crystal  case  functional  remark  net growth per cycle (GPC) of Ir at 100 °C [atoms/nm²]
thermal ALD of Ir on Ir(111) from Ir(MeCp)(chd), then O3  doses: 10 Pa for 2 s then 100 Pa for 10 s, with 5 s purges, chd: 1,3-cyclohexadiene  a mean-field microkinetic model on r2SCAN+rVV10//rev-vdW-DF2 (worse than guessing on published processes)  this model missed its lab check; the model has no sink for the precursor's carbon, so any that stays limits growth; saturation is unsure, as dense layers rebuild the surface; no growth of Ir, with solid IrO2 favoured; that may be false, as this functional puts deposition too far uphill  0.00